Calculated properties

## Hf2ZrBC2 (P3m1)
DFT-LDA results
computed band-gap energy: 0.00 eV

## delta′-NbN, biaxially strained by -2% in the (10-10) plane
revPBE results
computed band-gap energy: 0.00 eV
experiment: unstrained NbN (δ, cubic, Fm-3m): band gap = 0 eV (a metal, no gap)

## ZrS2, two-dimensional (2D) nanosheet, +1.2% in-plane uniaxial strain perpendicular to the shortest lattice vector
GGA-PBEsol results
computed band-gap energy: 1.04 eV

## YScInN3 (P3m1)
DFT-LDA results
computed band-gap energy: 1.09 eV

## anatase HfO2
GW (G0W0@PBE) results
computed band-gap energy: 6.28 eV
experiment: HfO2 (monoclinic, P21/c): band gap = 5.7 eV

## ZrTa2C3 (P2_1/m), -1% axial strain in the [001] direction
r2SCAN meta-GGA results
computed band-gap energy: 0.00 eV

## ordered Ba0.5Ca0.5ZrO3 (P4/mmm)
GGA-PBE results
computed band-gap energy: 3.20 eV

## BaCaMoWO8 (I-4)
HSE06 hybrid DFT results
computed band-gap energy: 5.27 eV

## Li4PbSe2I2 (P4/mmm), +1.2% axial strain in the [100] direction
WC results
computed band-gap energy: 0.71 eV

## B2 MgY (Pm-3m)
LDA (VWN) results
computed band-gap energy: 0.00 eV

## GaAlNP (Pmc2_1), biaxially strained by -1.5% in the (001) plane
r2SCAN meta-GGA results
computed band-gap energy: 0.55 eV

## Sb2O5 (P2_1/c), biaxially strained by -0.8% in the (100) plane
HSE06 hybrid DFT results
computed band-gap energy: 1.98 eV
experiment: Sb2O5 (phase not stated): band gap = 3.0 eV (anodic passive film on the metal)